First-principles data

When a C atom (in C2H5; bonded to 2 H and C, and to Si of the surface) of reacted C2H4 (turned into C2H5 (with H from the slab, on Si)) on H/Si(100)-(2×1) (1 ML, one H per dimer atom) (coverage 0.85 per nm²) is calculated with HSE06 ΔSCF on r2SCAN+rVV10 geometries (remark: other products may be lower), the E<sub>B</sub>(C 1s) (adsorbate-free surface E<sub>vac</sub> = 0, calibrated to one experimental line) is 288.78 eV.

When interstitial Cl in amorphous In-Ga-Zn oxide (In:Ga:Zn = 4:1:1) (at a site where it rests at charge -1 as a chloride ion, with Cl bonded to Zn at 2.43 Å, In at 2.49 Å, In at 2.70 Å, In at 2.97 Å, Fermi level at the conduction band minimum, against ½Cl2) is calculated with HSE06 (relaxed in HSE06) (remark: a learned potential made the glass; not checked against measurements; one site in one model), the charged-state formation energy (q = -1) is 0.00 eV.

We ran DFT (PBEsol) on interstitial O at the coincidence interface of Al-terminated θ-CuAl2(001) with TiN(001) (one solute atom per 0.72 nm², matched at 1:4 surface cells, rotated by 0°, TiN strained by 0.3% and 0.3%) (remark: the same calculation in r2SCAN missed its lab check; an idealized interface, with no sites tried inside the TiN) and found that its Rice-Wang change in work of separation per solute atom, solute on the CuAl<sub>2</sub> fracture surface (negative if embrittling) is -0.29 eV.

When the reaction W(CO)6 → W(CO)5* + CO* at a full inhibitor layer of butanethiol (bound by BuSH → C4H9S* + ½ H2; 5.6 per nm²) on clean TiN(100) surface (1.78 nm² cell, gas at 10 Pa) is calculated with transition-state theory on rev-vdW-DF2//r2SCAN+rVV10 (remark: not checked against measurements; from a constrained structure, not a true saddle; its electronic state is in doubt; the inhibitors move aside, over an unknown barrier; the reference layer relaxed to a lower form; with estimated vibrations), the log10(k/s⁻¹) from the adsorbed state at 250 °C is -45.1.

When the ligand transfer O* + NbF5 → O-NbF4* + F*, which hands F to a top Ti atom (originally bonded to 5 O) on adsorbate-free anatase TiO<sub>2</sub>(101) (1.55 nm² cell) is calculated with ωB97M-V//r2SCAN+rVV10 (remark: not checked against measurements), the E<sub>ads</sub> of the reactant prior to reaction (more negative = stronger binding) is -2.13 eV, the reaction energy ΔE<sub>r</sub> from the isolated reactants to the product is -1.89 eV and the lowest reaction energy found among the sites, separated reactants to product is -2.05 eV.

We ran r2SCAN + T-matrix and Boltzmann transport on the As<sub>Al</sub> defect in 2H-AlN (neutral, 1e20 defects/cm³) (remark: this method missed its lab check) and found that its mean rate of pure mass-difference scattering of phonons by defects at 2 THz is 0.43 ns⁻¹, its mean rate of pure mass-difference scattering of phonons by defects at 3 THz is 2.9 ns⁻¹, its mean rate of pure mass-difference scattering of phonons by defects at 4 THz is 15 ns⁻¹, its mean rate of pure mass-difference scattering of phonons by defects at 6 THz is 180 ns⁻¹, its mean rate of pure mass-difference scattering of phonons by defects at 8 THz is 60 ns⁻¹ and its mean rate of pure mass-difference scattering of phonons by defects at 12 THz is 56 ns⁻¹.

When Ta_6 on ML 1T-HfS<sub>2</sub> (lowest form found, unreacted with the surface) is calculated with r2SCAN+rVV10 (remark: this method missed its lab check; rests on an intact structure that is metastable against reacting with the surface; the program warned about an electronic state), the energy required to detach a single atom from the cluster onto the bare surface as an isolated adatom is 1.60 eV.

We ran r2SCAN+rVV10 on Br-adsorbed Mo(110) (θ = 1.2 Br/nm², initially adsorbate-free surface) (0.84 nm² cell) and found that its ⟨q<sub>Bader</sub>⟩, added Br, CN_Mo = 3 is -0.56 e and its mean Br-Mo bond length for added Br bonded to 3 Mo is 2.686 Å.

We ran DFT (r2SCAN) on Cl bound to the Al vacancy in Mo<sub>3</sub>Al [Pm-3n] (Cl next to 11 Mo, including the vacancy's formation, Cl taken from HCl with release of H2, removed Al referred to the pure element) (remark: not checked against measurements) and found that its energy of solution ΔE<sub>sol</sub> (ZPE not included) is 5.55 eV and its solution energy E<sub>sol</sub> including zero-point energy is 5.53 eV.

We ran a collision-limit estimate on r2SCAN-D4//PBE0-D3(BJ) on the gas-phase reaction GeEtCl3 → GeCl3 + Et (remark: not checked against measurements) and found that its log₁₀ of the upper-bound high-pressure-limit rate coefficient in s⁻¹ at 200 °C is -11.8, its log₁₀ of the upper-bound high-pressure-limit rate coefficient in s⁻¹ at 300 °C is -6.3 and its log₁₀ of the upper-bound high-pressure-limit rate coefficient in s⁻¹ at 400 °C is -2.4.

We ran r2SCAN with HSE06 band edges on the P<sub>O</sub> defect in macedonite (PbTiO<sub>3</sub>) (on the 1b site with 1 Ti neighbours at a mean 1.76 Å) (remark: this method missed its lab check on levels) and found that its ZPL position for electron capture by a center of charge 0 is 1.72 eV, its relaxation energy for electron capture in charge state 0 is 0.59 eV, its average phonon energy for electron capture in charge state 0 is 46 meV, its HR factor S, lower limit (e⁻ capture, charge state 0) is 12.8, its classical activation energy for non-radiative electron capture by a centre of charge 0 is 0.54 eV and its PL FWHM (300 K, electron capture, initial charge 0) is 0.46 eV.

When an adlayer of NO on Ni(111) (0.85 nm² cell) is calculated with r2SCAN+rVV10//rev-vdW-DF2 (remark: not checked against measurements; a forced packing, past saturation; its magnetic state may differ from rev-vdW-DF2's), the average E<sub>ads</sub> at 16.5 adsorbates/nm², negative for exothermic adsorption is -1.85 eV.

When an O atom (bonded to H and C, and to Ru of the surface) of intact adsorbed EtCOOH on clean RuAl(110) surface (coverage 1.00 per nm²) is calculated with r2SCAN on r2SCAN+rVV10 geometries, the O Bader charge (ground state) is -1.14 e, the O Bader charge (core-hole state, incl. hole charge) is -0.75 e and the adsorbate's uptake of Bader electrons in response to core ionisation (overstates the charge transfer) is 0.57.

We ran DD-RSH-CAM on the Ar<sub>i</sub> defect in monoclinic ZrO<sub>2</sub> [P2<sub>1</sub>/c] (remark: the carriers may be the host's own; a lower state may be missing; a charge may not be stable; the guest may have taken a host atom's site; a further charge may be stable; this method missed its lab check) and found that its highest stable charge state is 4 e.

We ran binary-encounter-Bethe (BEB) theory on Hartree-Fock orbitals with an ωB97M-V threshold on gaseous InH2(OMe) (name: dihydrido(methoxo)indium) (remark: not checked against measurements) and found that its electron-impact ionisation rate coefficient for Maxwellian electrons at kT = 2 eV is 2.9e-16 m³/s, its electron-impact ionisation rate coefficient for Maxwellian electrons at kT = 3 eV is 2.2e-15 m³/s, its electron-impact ionisation rate coefficient for Maxwellian electrons at kT = 5 eV is 1.3e-14 m³/s and its electron-impact ionisation rate coefficient for Maxwellian electrons at kT = 10 eV is 6.6e-14 m³/s.

When gaseous ZnO⁻ (doublet, anion of: zinc monoxide) is calculated with ωB97X-D3(BJ), the vibrational zero-point energy is 0.039 eV and the harmonic frequency ω<sub>e</sub> is 627 cm-1.

We ran DFT (r2SCAN) on A15 Zr<sub>3</sub>Hg (r2SCAN structure) and found that its ballistic-limit conductance per cross-sectional area, current crossing the (001) plane is 0.446 ×10¹⁵ S/m², its ballistic-limit conductance per cross-sectional area, current crossing the (110) plane is 0.459 ×10¹⁵ S/m² and its ballistic-limit conductance per cross-sectional area, current crossing the (111) plane is 0.462 ×10¹⁵ S/m².

When the Y-site vacancy at the Si/Y-terminated surface of the CrB-type YSi(001) slab (ideal cut) is calculated with RPBE (remark: the same calculation in r2SCAN missed its lab check on pure metals' adatoms; this ideal face wouldn't be stable in equilibrium), the barrier height for migration along the [100] direction is 1.67 eV and the effective diffusion barrier along [100], formation energy plus migration barrier, stoichiometric crystal at 300 °C is 2.61 eV.

When gaseous Ge(O)Me2 (name: dimethyloxogermanium) is calculated with ωB97X-D3(BJ), the Hirshfeld charge q(Ge) is 0.54 e, the Hirshfeld charge q(O) is -0.48 e and the charge per CH3 ligand (Hirshfeld) is -0.03 e.

When the reaction H2* → 2 H* on Si-terminated TiSi(210) (axes b < c < a) is calculated with harmonic transition-state theory on r2SCAN+rVV10//rev-vdW-DF2 (remark: the same calculation in rev-vdW-DF2 missed its lab check on barriers), the base-10 logarithm of the forward reaction rate constant in s⁻¹ at 200 °C is 7.3, the base-10 logarithm of the forward reaction rate constant in s⁻¹ at 300 °C is 8.3, the base-10 logarithm of the forward reaction rate constant in s⁻¹ at 400 °C is 9.0, the log10 of the reverse rate coefficient in s⁻¹ per surface site at 300 °C, for unit coverages of the reacting species is 7.2 and the log₁₀ of the surface reaction probability per collision from the gas phase at 300 °C is -3.3.

When the reaction Hf-O + H2O → Hf-OH + H-O of one molecule with one Hf-O bond in amorphous phase of Hf<sub>2</sub>Si<sub>2</sub>O<sub>5</sub>N<sub>2</sub> (at one 2.21 Å bond picked for a low transition state, with the attacked Hf bonded to 6 O, and the leaving O to 3 Hf at angles of 99° and 137° to the bond) is calculated with r2SCAN on r2SCAN+rVV10 geometries (remark: not checked against measurements; a learned potential made the glass; other bonds change too; the search is unsure in glasses with a metal), the pre-reactive complex energy relative to the separated reactants (free molecule and empty glass) is -1.55 eV.

When the reaction CHCHCHC* → CHCHC* + CH* on Ru(0001) precovered with 11.8 O per nm² (1.02 nm² cell) is calculated with rev-vdW-DF2 (remark: this method missed its lab check on clean surfaces' barriers; the layer rearranges into a higher form than its reference, and a lower one may exist), the reverse activation barrier from the separately adsorbed products is 0.85 eV.

We ran r2SCAN+rVV10//rev-vdW-DF2 on the surface reaction Ir(cyclo[CCHCHCHCH])(CH<sub>2</sub>CHCHCH<sub>2</sub>)_ads → Ir(CH<sub>2</sub>CHCHCH<sub>2</sub>)_ads + cyclo[CCHCHCHCH]_ads on Ir(111) (remark: the same calculation in rev-vdW-DF2 missed its lab check; the saddle has no imaginary mode on a rigid slab) and found that its activation barrier relative to the adsorbed reactant is 1.32 eV.

We ran DFT (r2SCAN) on an O atom (bonded to 1 Ga and 2 Zn; 3.23 Å from the defect) at interstitial H (charge +1; as a hydroxyl; nearest metals Ga at 2.3 Å, Zn at 2.3 Å, Ga at 2.4 Å, Ga at 2.6 Å and Zn at 2.8 Å) in amorphous Ga-Zn mixed oxide with a molar Ga-to-Zn ratio of 1:1 (remark: such values missed their lab check; a learned potential made the glass) and found that its oxygen-17 quadrupolar coupling C_Q is 5.18 MHz and its quadrupolar asymmetry is 0.57.